{"formula": "MgB(11-20)", "sg": "R-3m, #166", "case": "6.2-Å-thick slab", "xc": "LDA", "E_vac − E_F [eV]": 4.3}
{"formula": "Ca2Cu3", "case": "film, in (10-10) orientation,, thickness ≈ 11 Å", "xc": "HSE", "E_vac − E_F [eV]": 3.1}
{"formula": "Zr6MoAg", "sg": "C2/m", "case": "(100) surface, 4.7 Å film", "xc": "BEEF-vdW", "E_vac − E_F [eV]": 4.0}
{"formula": "TiVO4(010)", "sg": "Imm2, #44", "case": "3.8-Å-thick slab", "xc": "SOGGA", "E_vac − E_F [eV]": 4.6}
{"formula": "VMnCoSi", "sg": "F-43m", "case": "(110) surface, 5.9 Å film", "xc": "vdW-DF", "E_vac − E_F [eV]": 4.4}
{"formula": "HfIrCuAl(110)", "sg": "F-43m, #216", "case": "11.0-Å-thick slab", "xc": "vdW-DF-cx", "E_vac − E_F [eV]": 3.9}
{"formula": "D019 Fe3Ge(10-11)", "sg": "P6_3/mmc, #194", "case": "15.1-Å-thick slab", "xc": "r²SCAN", "remark": "doubtful", "E_vac − E_F [eV]": 4.0}
{"formula": "V2MoCr(110)", "sg": "Fm-3m, #225", "case": "10.5-Å-thick slab", "xc": "GGA-PBEsol", "E_vac − E_F [eV]": 4.7}
{"formula": "W2Al(11-20)", "sg": "P-3m1, #164", "case": "6.6-Å-thick slab", "xc": "r²SCAN", "E_vac − E_F [eV]": 4.9}
{"formula": "VGaO2(11-20)", "sg": "R-3m, #166", "case": "6.9-Å-thick slab", "xc": "HSE", "E_vac − E_F [eV]": 3.7}
{"formula": "Ta4CN", "sg": "C2/m", "case": "(010) surface, 4.6 Å film", "xc": "HISS", "E_vac − E_F [eV]": 3.6}
{"formula": "ZrRuCoGa(110)", "sg": "F-43m, #216", "case": "4.3-Å-thick slab", "xc": "r²SCAN", "E_vac − E_F [eV]": 4.0}
{"formula": "Nb4AlB(101)", "sg": "P4/mcc, #124", "case": "7.7-Å-thick slab", "xc": "WC", "E_vac − E_F [eV]": 3.5}
{"formula": "La2YNi2B2N3(100)", "sg": "I4/mmm, #139", "case": "5.5-Å-thick slab", "xc": "HSE", "E_vac − E_F [eV]": 2.6}
{"formula": "FeCo6Ni5", "sg": "Immm", "case": "(001) surface, 5.2 Å film", "xc": "r²SCAN", "E_vac − E_F [eV]": 4.6}
{"formula": "Ag2PdO2(110)", "sg": "C2/m, #12", "case": "8.5-Å-thick slab", "xc": "LDA", "E_vac − E_F [eV]": 5.7}